Computed values

- Co2CsTe2 in Cmmm, double counting: fixed, kelvin: 600: PBEsol+DMFT at 600 K with a fixed double counting proportion of states on the magnetic ions at the poorer edge of the DMFT band gap, defined as 0 if the gap is absent or set by a broad band 0.0 %, average long-lived magnetic moment of the Co atoms from DMFT 1.4 μB